a magnesium chloride/MoSeTe van der Waals heterostructure was studied in r2SCAN+rVV10 with HSE06 band edges (remark: this method failed a lab check: barrier for holes), where its hole barrier from the lower sheet into the upper equals 4.28 eV.
a film of hafnium digermanide on indium arsenide (100) was studied in r²SCAN, where its interface energy equals 0.0592 J/m².
Within r2SCAN+rVV10 with HSE06 band edges, Fm-3m Cs2GeF6(111) on Fm-3m SrCl2(111), fit 2 is found to have a valence offset (film less substrate) of -1.77 eV and a conduction offset (film less substrate) of 0.373 eV.
Within r2SCAN+rVV10 with HSE06 band edges, the P4̄m2 InGaP₂(100) [zincblende (110)]/I4/mmm Na₂HgO₂(001) interface, lattice match 2 is found to have a valence offset (film less substrate) of 1.53 eV and a conduction offset (film less substrate) of 0.515 eV.
Within r2SCAN+rVV10 with HSE06 band edges, Fm3̄m scandium monosulfide (100)/P4/nmm thorium oxytelluride (001) (remark: this method failed a lab check: a barrier's change between two metals on one substrate) is found to have an electron barrier of -0.403 eV and a hole barrier of 0.945 eV.
the interface of AlGaAs (Al fraction 0.375) with AlGaAs (Al fraction 0.0625) on a (001) GaAs substrate was studied in HSE06 + SOC, where its electron barrier from the first layer into the second equals -0.259 eV, its hole barrier from the first layer into the second equals -0.180 eV, its theoretical first layer's gap equals 1.81 eV and its theoretical second layer's gap equals 1.37 eV.
Within HSE06 + SOC, the interface of indium arsenide with In₀.₇₅Ga₀.₂₅As₀.₈₇₅Sb₀.₁₂₅ on a (001) InAs substrate is found to have an electron barrier from the first layer into the second of 0.0316 eV, a hole barrier from the first layer into the second of -0.171 eV, a theoretical first layer's gap of 0.300 eV and a theoretical second layer's gap of 0.160 eV.
Within r2SCAN+rVV10 with HSE06 band edges, the P4̄m2 HgCdTe₂(001) [zincblende (100)]/P2₁/c tantalum oxynitride (111̄) interface is found to have a valence offset (film less substrate) of 2.25 eV and a conduction offset (film less substrate) of -0.395 eV.